Calculated properties

SrAg₅Ga (I4̄m2)
functional: PBEsol
remark: without LO-TO splitting
highest zone-center phonon: 187 cm⁻¹